First-principles data

a-Si3N4 with 4.3 NH2/nm² and 4.3 NH/nm², reaction Mo(CO)6 → Mo(CO)5* + CO at a full inhibitor layer of trichloro(propyl)silane (bound by Si(nPr)Cl3 + H* → SiC3H7Cl2* + HCl; 2.6 per nm²), less one molecule per cell,, 1.16 nm² surface unit cell, gas-phase pressure of 10 Pa by transition-state theory on HSE06-D3(BJ)//r2SCAN+rVV10 (remark: not checked against measurements; its edge-sharing tetrahedra may be unusually reactive; one patch of a glass that a learned potential made; the slab has a lower form; with estimated vibrations) => log10 of the net rate per site in s⁻¹, ignoring competing reactions (150 °C) -17.0, log10 of the net rate per site in s⁻¹, ignoring competing reactions (250 °C) -13.8, log10 of the net rate per site in s⁻¹, ignoring competing reactions (350 °C) -11.6
gas-phase reaction Zn(NEtMe)2 + NH3 → Zn(NH2)(NEtMe) + HNEtMe by ωB97M(2)//PBE0-D3(BJ) (remark: not checked against measurements) => reaction enthalpy at 298 K -0.8 kJ/mol
CaZrO3 (perovskite), biaxially strained (111) film, ε = 0%, space group P21/c, pseudo-cubic frame with a ≤ b ≤ c by PBEsol on r2SCAN+rVV10 geometries (remark: this method missed its lab check) => optical permittivity along a 4.62, optical permittivity along b 4.71, optical permittivity along c 4.71
BHBr2(ads) → BBr2(ads) + H(ads) on the Mo(321) surface by rev-vdW-DF2 (remark: not checked against measurements) => reaction energy (each species adsorbed separately) 0.12 eV
ZnInGaO4 [R3m], Au on Ga's site, ordered model, neutral, 1e20 defects/cm³ by HSE06 (partly with r2SCAN force constants) + T-matrix and Boltzmann transport (remark: the same calculation in r2SCAN missed its lab check; the real, disordered material conducts heat much less well) => mean phonon-defect scattering rate (0.5 THz) 0.035 ns⁻¹, mean phonon-defect scattering rate (1 THz) 0.83 ns⁻¹, mean phonon-defect scattering rate (1.5 THz) 38 ns⁻¹, mean phonon-defect scattering rate (2 THz) 40 ns⁻¹, mean phonon-defect scattering rate (3 THz) 57 ns⁻¹, mean phonon-defect scattering rate (4 THz) 67 ns⁻¹
silyl-transfer reaction MoO2Cl2 + Si2Cl6 → MoO2(SiCl3)Cl + SiCl4 in the gas phase by ωB97M-V//ωB97X-D3(BJ) (remark: not checked against measurements; a species has a lower, rearranged form) => reaction enthalpy at 298 K 17.2 kJ/mol, Gibbs energy of reaction at 100 °C and 1 bar 15.5 kJ/mol, Gibbs energy of reaction at 200 °C and 1 bar 15.1 kJ/mol, Gibbs energy of reaction at 300 °C and 1 bar 14.8 kJ/mol, Gibbs energy of reaction at 400 °C and 1 bar 14.4 kJ/mol
layered hexagonal (held flat) AlN with Sc on 50% of the cation sites, clamped to the wurtzite phase's (0001) plane at -3% biaxial strain, one quasi-random Al24Sc24N48 cell by HSE06 on r2SCAN+rVV10 geometries (remark: not checked against measurements) => energy relative to the wurtzite film 250.6 meV per formula unit
N(CH3)2* → CH3NCH2* + H* on the Sc/Si-terminated ScSi(010) surface (lattice constants c < a < b) by harmonic transition-state theory on RPBE//rev-vdW-DF2 => log10 of the forward rate constant in s⁻¹ (200 °C) 2.3, log10 of the forward rate constant in s⁻¹ (300 °C) 4.2, log10 of the forward rate constant in s⁻¹ (400 °C) 5.5
NTa [P-6m2], boron in an interstitial position, another low-energy configuration, B with 3 neighboring N, 1.70 Å from the closest N site of the perfect crystal by DFT-r2SCAN => Bader charge of B 0.81 e, Bader volume of B 4.6 Å³
amorphous phase of In-Ga-Zn-O with 5:1:3 cation stoichiometry, O atom (bonded to 2 In, 1 Ga and 1 Zn at 1.87 to 2.51 Å), quenched, defect-free, sample ID 3 by r2SCAN with semicore states (remark: such values missed their lab check; a learned potential made the glass) => quadrupole coupling C_Q of ¹⁷O -2.77 MHz
gaseous Mg(NH2)⁻, singlet, anion of: amidomagnesium by ωB97X-D3(BJ) => Hirshfeld charge on the Mg atom -0.49 e, Hirshfeld charge on the amido ligand -0.51 e
(110)-oriented rutile SnO2 with a bare surface, ligand transfer O* + CCl4 → O-CCl3* + Cl*, which hands Cl to a top Sn atom (originally bonded to 5 O), lateral cell area of 1.29 nm² by RPBE//r2SCAN+rVV10 (remark: not checked against measurements; sensitive to the slab's thickness; the saddle covers only part of the step; the saddle may be that of another motion) => activation barrier (from the adsorbed state) 0.32 eV, transition-state energy (relative to the separated reactants) 0.68 eV, overall barrier (largest rise from any state to a later one) 0.68 eV
AlGeSr [P-6m2], geometry optimized at the r²SCAN level by r2SCAN + Boltzmann transport with a constant mean free path (remark: not checked against measurements; the lattice has imaginary phonons at 295 K in one or more functionals) => transverse orbital magnetoresistance Δρ/ρ (averaged over three axes, with field times mean free path at 100 T nm) 0.49 %, transverse orbital magnetoresistance Δρ/ρ (averaged over three axes, with field times mean free path at 1000 T nm) 23 %, longitudinal orbital magnetoresistance Δρ/ρ (averaged over three axes, with field times mean free path at 100 T nm) 0.25 %, longitudinal orbital magnetoresistance Δρ/ρ (averaged over three axes, with field times mean free path at 1000 T nm) 12 %
ZrCl4 adsorbed on fluorinated monoclinic HfO2(001) with 7.6 bridging F per nm², non-dissociative adsorption, θ = 0.95 nm⁻² by ωB97M-V//r2SCAN+rVV10 (remark: not checked against measurements; one of several forms of this termination; the surface is metastable, as it has a lower form) => adsorption energy (negative if bound) -2.69 eV
solid Sn(PMe3)2Cl4, molecular crystal, space group P21/c, 2 formula units per primitive cell by PBE0-D4//rev-vdW-DF2 (remark: the same calculation in rev-vdW-DF2 missed its lab check on differences between like compounds; melting and decomposition are ignored; this method overstates metal-organics' vapor pressures, on average over tenfold; a very soft mode may overstate the entropy and pressure) => log10 of the vapor pressure in Pa (25 °C) -7.0, log10 of the vapor pressure in Pa (200 °C) 2.0, log10 of the vapor pressure in Pa (250 °C) 3.4, log10 of the vapor pressure in Pa (300 °C) 4.6, sublimation temperature at a vapor pressure of 1 Torr 478 K
amorphous In-Ga-Zn oxide (In:Ga:Zn = 2:1:1), O atom (bonded to 2 In and 2 Zn at 1.89 to 2.19 Å), defect-free, quenched sample 4 by HSE06 on r2SCAN geometries (remark: such values missed their lab check; a learned potential made the glass) => quadrupole coupling C_Q of ¹⁷O 1.75 MHz